{"compound": "InCuSn2", "space_group": "No. 187", "method": "revPBE", "DOS within ~0.2 eV of E_F [states/eV per atom]": 0.421}
{"compound": "Nowotny–Juza MgLiAs", "method": "DFT-PBEsol", "calculated band-gap energy [eV]": 1.25}